Calculated properties

PBE0-D3(BJ) run on the gas-phase reaction GeBr → Ge + Br finished: d_reactant(Ge-Br), leaving ligand = 2.321 Å, total Wiberg-Mayer bond order to the dissociating ligand = 1.23, relaxed force constant of the breaking bond = 193 N/m, total Bader charge of the departing ligand in the reactant complex = -0.50 e, electronic dissociation energy to unrelaxed fragments = 357 kJ mol⁻¹